Crystal	System	Theory	Remark	Core-level Mo 3d5/2 binding energy (from the Fermi level, calibrated to one measured line) [eV]	Core-level Mo 3d5/2 binding-energy shift (relative to the substrate's own line) [eV]
p(2×1)-O/Mo(110) (0.5 ML, threefold hollow)	surface Mo atom (bonded to H, O and 10 Mo; 1.1 Å below the adsorbate-free surface's top heavy atom) beside reacted HCl (split into Cl (on Mo) and H (on Mo)), at a coverage of 0.89/nm²	RPBE ΔSCF on r²SCAN+rVV10 geometries	other products may be lower	228.08	0.18